We ran HSE06 hybrid DFT on AcRhAsN (P4/nmm) and found that its max. abs. magnetic moment per Rh atom (within atomic spheres) is 0.20 μ_B.